First-principles data

| formula | space group | measured | theory | result |
|---|---|---|---|---|
| A15 IrNb₃ | - | density 11.52 g/cm³ | r2SCAN meta-GGA | D_calc 11.46 g/cm³; energy above the lowest-energy combination of other phases -115 meV/atom; cohesion energy 7.09 eV atom⁻¹; electronic density of states at the Fermi level N(EF) 0.54 per eV per atom |
| triclinic TiAl₁₅Y₁₆O₄₈ | No. 2 | - | r2SCAN0 | D_calc 5.43 g/cm³; energy above the lowest-energy combination of other phases 5 meV/atom |